| Formula | Space group | Case | Functional | Remark | Result |
|---|---|---|---|---|---|
| RbSbTe2 | R-3m | - | HSE06 | - | computed Eg (direct) 1.64 eV; computed Eg (with SOC) 0.99 eV |
| ThCr2Ge2C | P4/mmm | - | r2SCAN | - | shear elastic modulus 93 GPa; E 226 GPa |
| Cu7Si | Fm-3m | - | r2SCAN | - | V/N 11.5 Å³ per atom |
| Y5Sb3 | P6_3/mcm | (0001)-oriented surface | PBEsol | - | surface energy per unit area 1.07 J m⁻² |
| Ni3Hf2Si | P6_3/mmc | (11-20)-oriented surface | r2SCAN | on (11−20), O next to Hf, H to Hf and Ni | dissociation barrier of adsorbed H2O (r2SCAN) 0.23 eV; DFT-r2SCAN transition-state energy for bond cleavage in H2O -0.668 eV |
| Ni12Mn3Sb | P4/mmm | (113)-oriented surface | r2SCAN | - | surface energy per unit area 2.02 J m⁻² |
| In3Y9N2 | P-3m1 | - | r2SCAN | the magnetic order is undecided | maximum local magnetic moment 0.08 Bohr magnetons; μ_0M_s 0.06 T; spin polarization ratio at the Fermi energy (absolute value) 30 % |
| L12 scandium trialuminide | - | - | r2SCAN+rVV10 | - | V/N 17.0 Å³ per atom |
| MoMnN2 | Pbcm | - | r2SCAN | - | shear elastic modulus 126 GPa; E 325 GPa |
| GdK3Br6 | C2 | - | r2SCAN+rVV10 | - | crystal density 3.24 g/cm^3; energy relative to competing phases 60 meV/atom; atomisation energy per atom 3.61 eV per atom |
| Ir4Si5 | P2_1/m | (110)-oriented surface | r2SCAN+rVV10 | - | surface energy per unit area 1.93 J m⁻² |
| AlMn2Si | I4/mmm | - | r2SCAN | - | V/N 12.9 Å³ per atom |
| InCuLa2Se5 | Pnma | (015)-oriented surface | the study of adsorption in HSE06 (starting from r2SCAN's structures) | - | HSE06 ΔE_ads(O) 1.00 eV; HSE06 ΔE_ads(S) -0.03 eV; ΔΔE_ads(O − S) from HSE06 hybrid DFT 1.03 eV |
| SrPbGeO4 | P212121 | (010) surface | r2SCAN | - | surface energy per unit area 0.60 J m⁻² |
| NbTiZrN4 | Amm2 | - | r2SCAN | - | crystal density 6.33 g/cm^3; energy relative to competing phases -8 meV/atom; atomisation energy per atom 6.72 eV per atom; electronic DOS g(EF) 0.18 per eV per atom |
| Na3SbSe3 | P2_13 | - | DD-r2SCANH with spin-orbit coupling | - | computed E_gap 3.12 eV |